Compound & Case & Theory & Remark & Result \\
\hline
T-phase (P42/nmc) Hf0.5Zr0.5O2 (100) film with 8 layers of metal ions and vacuum on both sides & indices in the a, b, c = 3.6, 3.6, 5.2 Å setting, Hf/Zr alternating plane by plane, after adsorption of 5 H2O per side per 37 Å² cell & PBEsol on r²SCAN+rVV10 geometries & the same calculation in r2SCAN+rVV10 missed its lab check; rough, as the bare film leaves this phase & total-energy change on adsorption per H2O added to the pristine slab (negative if stabilizing) -0.973 eV \\
substrate-free ZrO2 film 5 cation layers thick, cut parallel to the (111) plane of the cubic Fm-3m crystal & surface loading of 2 H2O for every 45 Å² of each face & PBEsol on r²SCAN+rVV10 geometries & the same calculation in r2SCAN+rVV10 missed its lab check; the film left that phase as it relaxed, and what it became depends on the search; the bare film was held to its symmetry & total-energy change on adsorption per H2O added to the pristine slab (negative if stabilizing) -1.376 eV \\
a free-standing (001) film of 6 cation layers cut from polar orthorhombic (Pca21) HfO2 & polar axis c, with 2 × (O added as a peroxide) on each face per 26 Å² cell, faces named by its polarization as cut & LDA on r²SCAN+rVV10 geometries & not checked against measurements; the film left that phase as it relaxed, and what it became depends on the search; rough, as the bare film leaves this phase & ΔE per O added as peroxide (from bare film + O2, ΔE < 0 favourable) -0.078 eV \\